Computed values

- Ta3TiC2Sn2 in P3m1: PBEsol (remark: without LO-TO splitting) highest Γ-point phonon frequency 679 1/cm
- Ba3Pt7Ga2 in C2/m, Au substituting for Pt (6-fold site), 1 in 21: BEEF-vdW (remark: doubtful: it includes the strain energy of another functional's geometry) substitutional energy 0.24 eV